At the DFT-PBEsol level, HfGe₃O₈ (Cmmm) shows a calculated band gap of 1.31 eV. At the PET-OMat-S (machine-learned potential) level, ZrMoSe₅ (Pm) (pressurized to 2.5 GPa) (remark: doubtful: the cells may differ in a second way, such as a distortion that only some of them made, so their differences needn't come from the stated change) shows a volume of 25.5 Å³ per atom. According to DFT-PBEsol, Sc₄AlN₅ (R3̄m) (under +5.4% shear between [112̄0] and [0001]) has an energy relative to the unstrained cell of 14.70 meV/atom and a shear stress of 8.205 GPa. At the revPBE level, AlVGe₂ (R3m) shows a mean Fermi velocity of 2.278 10⁵ m/s.